Simulation summary

At the r²SCAN shifted to the HSE06 gap with spin–orbit coupling level, PbSrBr4 (P2/m) shows a direct absorption onset at α = 1 μm⁻¹ of 3.65 eV, a computed energy difference ΔE (absorption onset minus band gap) of 0.15 eV, a direct absorption onset at α = 10 μm⁻¹ of 3.81 eV, a direct absorption coefficient at 589 nm of 0.00 per μm and an ideal solar conversion efficiency of a 0.5 micron thick PV cell without phonon-assisted absorption of 0.7 %.